Calculated properties

## Sn3Sb2Se6 in No. 162
DFT (r2SCAN) results
formation energy: -0.28 eV/atom